{"compound": "GeNiPd3Si3", "space_group": "Pm", "method": "PET-OMat-S (machine-learned potential)", "transverse speed of sound in a polycrystal [km/s]": 2.614, "elastic Debye temperature [K]": 356.3}
{"compound": "Y2VAsO8", "space_group": "I-4m2", "method": "PBEsol", "transverse speed of sound in a polycrystal [km/s]": 3.437, "elastic Debye temperature [K]": 486.2}
{"compound": "Cd5Hg2MgSe8", "space_group": "Cm", "method": "PET-OMAD-S (machine-learned potential)", "transverse speed of sound in a polycrystal [km/s]": 1.514, "elastic Debye temperature [K]": 167.3}
{"compound": "La2Cu3Pd3Ni4", "space_group": "Cmmm", "method": "MACE-MPA-0 (machine-learned potential)", "transverse speed of sound in a polycrystal [km/s]": 2.373, "elastic Debye temperature [K]": 312.1}
{"compound": "Sc3Ti3Zn7", "space_group": "R3m", "method": "MACE-MPA-0 (machine-learned potential)", "transverse speed of sound in a polycrystal [km/s]": 2.572, "elastic Debye temperature [K]": 334.0}
{"compound": "Br4Cl4MgNa4Zn", "space_group": "Immm", "method": "PET-OMat-S (machine-learned potential)", "transverse speed of sound in a polycrystal [km/s]": 1.899, "elastic Debye temperature [K]": 210.2}
{"compound": "CGePbSi7", "space_group": "Pm", "method": "PET-MAD-S 1.6 (machine-learned potential)", "transverse speed of sound in a polycrystal [km/s]": 3.526, "elastic Debye temperature [K]": 428.7}
{"compound": "NbO8Sc2V", "space_group": "Amm2", "method": "MACE-MPA-0 (machine-learned potential)", "transverse speed of sound in a polycrystal [km/s]": 3.259, "elastic Debye temperature [K]": 447.6}
{"compound": "Al2InPdRh2Zr3", "space_group": "Amm2", "method": "SevenNet-l3i5 (machine-learned potential)", "remark": "doubtful: it relaxed to a cell whose proportions differ from the given one's by over 8%", "transverse speed of sound in a polycrystal [km/s]": 1.573, "elastic Debye temperature [K]": 200.4}
{"compound": "Al2As3GaIn3Sb3", "space_group": "P31m", "method": "r2SCAN", "transverse speed of sound in a polycrystal [km/s]": 2.438, "elastic Debye temperature [K]": 263.4}
{"compound": "Sc6O5", "space_group": "C2/m", "method": "PBEsol", "transverse speed of sound in a polycrystal [km/s]": 4.559, "elastic Debye temperature [K]": 662.6}
{"compound": "AgAsGa2SSe", "space_group": "C2221", "method": "PBEsol", "transverse speed of sound in a polycrystal [km/s]": 2.174, "elastic Debye temperature [K]": 256.4}